First-principles data

Sc3Co2 (P-3m1) by DFT-r2SCAN → Sc 3d orbital occupancy per atom 1.9, centroid of the occupied Sc 3d PDOS (EF = 0) -1.39 eV, Co 3d orbital occupancy per atom 8.0, centroid of the occupied Co 3d PDOS (EF = 0) -1.45 eV
Mg2CuAgAs2 (Pm, #6) by DFT-HSE06 → computed bandgap energy 0.00 eV
CaAg(SeO3)2 (C2/c, #15) by DFT-HSE06 → computed direct gap Eg^dir 2.25 eV
6H-cadmium diiodide (P-3m1, #164) by r2SCAN + SOC → VB spin splitting 0.00 meV, valence-band spin-splitting constant 0.00 eV Å, CB spin splitting 0.00 meV, conduction band spin splitting parameter αc 0.00 eV Å